DFT results

Mg2TaN3 (C2/m)
functional: PET-MAD-S 1.6 (machine-learned potential)
average volume per atom: 10.4 Å³/atom

Sr3NiAg (C2/m)
functional: r2SCAN meta-GGA
average volume per atom: 35.7 Å³/atom

ordered In0.25Al0.625Ga0.125Sb0.25As0.75 (Fmm2)
functional: GGA-PBEsol
average volume per atom: 25.6 Å³/atom

Sc2BiO (P4/nmm)
functional: r2SCAN meta-GGA
average volume per atom: 18.8 Å³/atom

Y3Ag2Al (P4/mmm)
functional: GGA-PBEsol
average volume per atom: 22.9 Å³/atom

K2AgBr5 (I4mm)
functional: MS1
average volume per atom: 34.5 Å³/atom

RaSb2O6 (P-31m)
functional: PET-MAD-S 1.6+D3(BJ) (machine-learned potential)
average volume per atom: 16.3 Å³/atom

LaRhAl2 (Cmcm)
functional: GGA-PBEsol
average volume per atom: 19.8 Å³/atom

Co6BSi2 (P-62m)
functional: r2SCAN meta-GGA
remark: doubtful
average volume per atom: 10.1 Å³/atom

TeP2O6ClF (P3)
functional: HSE06+D3
average volume per atom: 17.1 Å³/atom

CsPb2F5 (I4/mmm)
functional: HSE06 hybrid DFT
average volume per atom: 20.8 Å³/atom

CsK2Au3C6 (C2/m)
functional: GGA-PBEsol
remark: doubtful: it relaxed to a cell whose proportions differ from the given one's by over 8%
average volume per atom: 25.4 Å³/atom

V4Ni3 (P6/mmm)
functional: GGA-PBEsol
average volume per atom: 11.8 Å³/atom

Po4S5O3 (P-43m)
functional: PET-MAD-S 1.6 (machine-learned potential)
average volume per atom: 20.4 Å³/atom

ordered Pb2SnSTe1.5Se0.5 (Cm)
functional: HSE06 hybrid DFT
average volume per atom: 30.6 Å³/atom

VMoC (P3m1)
functional: r2SCAN meta-GGA
average volume per atom: 11.6 Å³/atom